Calculated properties

[r2SCAN+rVV10] Rb2TeCl6(110) (Fm-3m) covered by InP(110) (F-43m): work of separation = 0.58 J/m², shortest distance across = 2.46 Å, interface dipole = 0.52 eV
[r2SCAN+rVV10] ZnSiN2(010) (Pna2_1) covered by Rh(110) (Fm-3m) (remark: this method failed a lab check: work of separation): work of separation = 2.57 J/m²
[dielectric-dependent PBE0] amorphous Si0.6Sc0.4O1.8 on 4H-SiC (remark: a learned potential made the glass): theoretical insulator gap = 7.853 eV
[r2SCAN+rVV10] Cu2ZnGeSe4(001) (I-42m) covered by PrMg(100) (Pm-3m): shortest distance across = 2.91 Å, interface dipole = -2.25 eV